With DFT (LDA), we obtain for α-PbO2-type TiO2 with 4 P for Ti and 1 Ti vacancy in 16 formula units (lowest arrangement found, stress-free) (remark: the same calculation in r2SCAN+rVV10 missed its lab check; the rutile cell can't hold a distortion that may lower it; the α-PbO2-type cell is partly reconstructed; these methods wrongly put other TiO2 phases below rutile; the α-PbO2-type cell's phonons weren't tested) a total energy referenced to the rutile polymorph of -77.2 meV per formula unit.

With DFT-PBEsol, we obtain for indium-doped TiO2 anatase (2 In in place of titanium and 1 vacant oxygen site in 24 formula units) (lowest arrangement found, stress-free) (remark: the same calculation in r2SCAN+rVV10 missed its lab check; the rutile cell can't hold a distortion that may lower it; these methods wrongly put other TiO2 phases below rutile) a total energy referenced to the rutile polymorph of -44.2 meV per formula unit.

Calculations on anatase TiO2 co-doped with 2 Al and 1 Mo on Ti sites per 8 formula units (lowest arrangement found, stress-free) with HSE06 on r²SCAN+rVV10 geometries (remark: the same calculation in r2SCAN+rVV10 missed its lab check; these methods wrongly put other TiO2 phases below rutile) yield a total energy referenced to the rutile polymorph of -72.3 meV per formula unit.

With DFT (LDA), we obtain for anatase TiO2 co-doped with 1 In and 1 V on Ti sites per 16 formula units (lowest arrangement found, stress-free) (remark: the same calculation in r2SCAN+rVV10 missed its lab check; these methods wrongly put other TiO2 phases below rutile) a total energy referenced to the rutile polymorph of -9.7 meV per formula unit.

With DFT-PBEsol, we obtain for (B, F)-codoped TiO2 in the α-PbO2 structure (1 B_Ti + 1 F_O in 16 f.u.) (lowest arrangement found, stress-free) (remark: the same calculation in r2SCAN+rVV10 missed its lab check; the rutile cell can't hold a distortion that may lower it; these methods wrongly put other TiO2 phases below rutile; the α-PbO2-type cell's phonons weren't tested) a total energy referenced to the rutile polymorph of 2.4 meV per formula unit.

With DFT (LDA), we obtain for anatase TiO2 co-doped with 1 Al and 1 V on Ti sites per 16 formula units (lowest arrangement found, stress-free) (remark: the same calculation in r2SCAN+rVV10 missed its lab check; these methods wrongly put other TiO2 phases below rutile) a total energy referenced to the rutile polymorph of -11.7 meV per formula unit.

Calculations on the anatase polymorph of TiO2 with substitution of 1 Ti by Gd and 1 O by F in every 16 formula units (lowest arrangement found, stress-free) with DFT (LDA) (remark: the same calculation in r2SCAN+rVV10 missed its lab check; the rutile cell can't hold a distortion that may lower it; these methods wrongly put other TiO2 phases below rutile) yield a total energy referenced to the rutile polymorph of -37.3 meV per formula unit.